{"compound": "Pt2Si", "space_group": "P6_3/mmc, no. 194", "method": "r²SCAN, from the Fermi surface", "⟨ħω_p⟩ [eV]": 5.22}
{"compound": "Ta2NiRuB4", "space_group": "Cm", "method": "r2SCAN meta-GGA", "formation energy per atom [eV atom⁻¹]": -0.53}
{"compound": "(B3P4H16)(BF4)", "space_group": "P1, no. 1", "method": "HSE06 hybrid DFT", "calculated smallest direct gap [eV]": 6.99}
{"compound": "Fe8Sn", "space_group": "R-3, no. 148", "method": "r2SCAN meta-GGA", "formation energy per atom [eV atom⁻¹]": 0.03}
{"compound": "BaAg8", "space_group": "Imm2, no. 44", "method": "DFT (PBEsol)", "lowest zone-centre optical mode frequency [cm⁻¹]": 24, "frequency of the highest optical mode at q = 0 neglecting LO–TO splitting [cm⁻¹]": 200, "frequency of Ba vibrating in phase with its periodic images [cm⁻¹]": 56}
{"compound": "In4Se", "space_group": "I4/m, no. 87", "system": "(321) surface plane", "method": "r²SCAN+rVV10", "γ_surf [J/m²]": 0.44}
{"compound": "Hf3GeO8", "space_group": "I-42m, no. 121", "method": "PBE0", "electronic band gap at the PBE0 level [eV]": 7.15}
{"compound": "Sc2CdC", "space_group": "P4/nmm, no. 129", "method": "DFT (PBEsol)", "density [g/cm3]": 5.24, "decomposition energy ΔEd (compound minus competing phases) [meV per atom]": 72, "electronic DOS g(EF) [per eV per atom]": 0.47}
{"compound": "Bi2O2ICl", "space_group": "Pmma, no. 51", "method": "HSE06 hybrid DFT", "calculated smallest direct gap [eV]": 3.16}
{"compound": "CuAu-ordered GaAlAs2", "space_group": "P-4m2, no. 115", "method": "r²SCAN+rVV10", "density [g/cm3]": 4.52, "decomposition energy ΔEd (compound minus competing phases) [meV per atom]": 4, "atomisation energy per atom [eV atom⁻¹]": 3.74}
{"compound": "Pb2BiAuS4", "space_group": "Cm, no. 8", "method": "rev-vdW-DF2", "formation energy per atom [eV atom⁻¹]": -0.40}
{"compound": "Li2Zr4N5", "space_group": "P-3m1, no. 164", "method": "r2SCAN meta-GGA", "ρph(300 K) along the most conductive axis [micro-ohm cm]": 36.40, "resistivity anisotropy ρ_max/ρ_min": 45.04, "phonon-limited resistivity at 77 K from the Ziman formula (r2SCAN) [micro-ohm cm]": 6.45, "r2SCAN phonon-limited TCR at 300 K [% per K]": 0.407, "r2SCAN Drude scattering time τ at 300 K [fs]": 3.5, "Drude plasma frequency calculated with r2SCAN [eV]": 5.06}
{"compound": "Zr2Fe3Al", "space_group": "R-3m, no. 166", "method": "revTPSS", "magnetization M [μ_B/atom]": 0.62}
{"compound": "VWReSe3S3", "space_group": "P6_3, no. 173", "method": "HSE06 hybrid DFT", "calculated Eg [eV]": 1.29}
{"compound": "Mg2Ti3C2O3", "space_group": "R-3m, no. 166", "system": "(0001) surface plane", "method": "r2SCAN meta-GGA", "vacuum work function [eV]": 4.58}
{"compound": "As4S3", "space_group": "P2_1/m, no. 11", "system": "carriers: holes", "method": "PBEsol, with the gap widened to HSE06's", "electronic dielectric constant with a scissor shift to the HSE06 band gap": 5.4, "static permittivity εs (HSE06-corrected band gap)": 6.0}
{"compound": "Pd5Si3", "space_group": "Amm2, no. 38", "system": "(111) surface plane", "method": "r2SCAN meta-GGA", "γ_surf [J/m²]": 1.31}
{"compound": "Na4Li7CuP4", "space_group": "P-43m, no. 215", "method": "r²SCAN+rVV10", "volume [Å^3/atom]": 14.6}
{"compound": "PtCu6Au", "space_group": "Fm-3m, no. 225", "method": "r2SCAN meta-GGA", "density [g/cm3]": 12.61, "decomposition energy ΔEd (compound minus competing phases) [meV per atom]": -5, "atomisation energy per atom [eV atom⁻¹]": 4.17, "electronic DOS g(EF) [per eV per atom]": 0.22}
{"compound": "KRhSe2", "space_group": "R-3m", "method": "r²SCAN+rVV10", "density [g/cm3]": 5.54, "decomposition energy ΔEd (compound minus competing phases) [meV per atom]": -60, "atomisation energy per atom [eV atom⁻¹]": 3.91}
{"compound": "YCu3Sc2S6", "space_group": "P31m", "method": "r2SCAN meta-GGA", "volume [Å^3/atom]": 18.8}
{"compound": "Ta3Re", "space_group": "Immm, no. 71", "system": "(103) surface plane", "method": "r2SCAN meta-GGA", "vacuum work function [eV]": 3.80}
{"compound": "Si(CN2)2", "space_group": "Pn-3m, no. 224", "system": "(221) surface plane", "method": "r²SCAN+rVV10", "remark": "may be polar", "γ_surf [J/m²]": 1.32}
{"compound": "Rb2TlGaSn4", "space_group": "Cc, no. 9", "method": "r2SCAN meta-GGA", "formation energy per atom [eV atom⁻¹]": -0.19}